Compound	Symmetry	Theory	Result	experiment
RhSbAs	P2_1/c	HSE	calculated smallest valence-to-conduction band separation at the same k-point 0.77 eV	band gap = 0.4 eV (ceramic, 300 to 500 K, thermal gap, approximate, resistivity vs temperature)
Al2Mg	I4_1/amd	r²SCAN	rigidity modulus 33 GPa; Young's modulus 85 GPa	-